{"compound": "Au5Cu", "space_group": "P-62m", "method": "r2SCAN-L", "density of states within about 0.4 eV of the Fermi energy [states/eV per atom]": 0.318}
{"compound": "C15 NbCo2", "space_group": "Fd-3m", "system": "cobalt-site silver (Ag_{Co}), 1 in 16", "method": "r2SCAN meta-GGA", "density of states within about 0.4 eV of the Fermi energy [states/eV per atom]": 1.407}
{"compound": "Ni3AgCu4", "space_group": "Pmm2", "system": "In substituting for Ag, 1 in 4", "method": "r2SCAN meta-GGA", "density of states within about 0.4 eV of the Fermi energy [states/eV per atom]": 0.755, "spin polarisation in the vicinity of the Fermi level [%]": -39.31, "largest local spin magnetic moment μ_spin [μ_B]": 0.530}
{"compound": "AgCu2Al4", "space_group": "R-3m", "system": "neutral vacant copper site (Va_{Cu}), 28-atom cell", "method": "vdW-DF-cx", "density of states within about 0.4 eV of the Fermi energy [states/eV per atom]": 0.308}
{"compound": "Mg8LaAg4", "space_group": "I4/mmm", "system": "silver-site lead (Pb_{Ag}), 6.25% Pb", "method": "DFT-LDA", "density of states within about 0.4 eV of the Fermi energy [states/eV per atom]": 0.468}
{"compound": "PtSi2", "space_group": "Pnnm", "system": "silicon-site bismuth (Bi_{Si}), 1 in 16", "method": "DFT-LDA", "density of states within about 0.4 eV of the Fermi energy [states/eV per atom]": 0.331}
{"compound": "VWN2", "space_group": "P3m1", "system": "neutral vacant tungsten site (Va_{W}) (site 3 of 3), 48-atom cell", "method": "HSE06 hybrid DFT", "density of states within about 0.4 eV of the Fermi energy [states/eV per atom]": 0.269}
{"compound": "Ge4S6TeSe", "system": "ultrathin sheet", "method": "r2SCAN+rVV10", "density of states within about 0.4 eV of the Fermi energy [states/eV per atom]": 0.161}
{"compound": "Ru9Zn7Sb8", "space_group": "Fm-3m", "method": "optB88-vdW", "density of states within about 0.4 eV of the Fermi energy [states/eV per atom]": 0.623}
{"compound": "TiBiAl2O6", "space_group": "R3", "system": "neutral vacant titanium site (Va_{Ti}), 40-atom cell", "method": "r2SCAN meta-GGA", "density of states within about 0.4 eV of the Fermi energy [states/eV per atom]": 0.000, "total magnetic moment per cell [μ_B]": 0.000, "largest local spin magnetic moment μ_spin [μ_B]": 0.000}
{"compound": "Ni2Cu3Al3", "space_group": "P-62m", "system": "neutral C interstitial, 24-atom cell", "method": "MS-PBEl", "density of states within about 0.4 eV of the Fermi energy [states/eV per atom]": 0.350}
{"compound": "Ag2In6Sn", "space_group": "Cm", "system": "neutral tin-on-indium antisite defect (Sn_{In}) (site 6 of 6), 27-atom cell", "method": "HSE06 hybrid DFT", "density of states within about 0.4 eV of the Fermi energy [states/eV per atom]": 0.364}